DFT results

Within r²SCAN, CuAlSSe (P1) (P1 order with 58% unlike pairs) is found to have a mean atomic volume of 19.9 Å^3/atom.
Within SevenNet-0 (machine-learned potential), TiCuPtAl (F-43m) (remark: doubtful: it relaxed to a cell whose proportions differ from the given one's by over 8%) is found to have a mean atomic volume of 14.4 Å^3/atom.
Within Stillinger-Weber (force field), Zn₃Hg₄Se₂Te₅ (R3m) is found to have a mean atomic volume of 29.6 Å^3/atom.
Bi2Pb2O7 (Fd-3m) was studied in r²SCAN, where its mean atomic volume equals 14.8 Å^3/atom.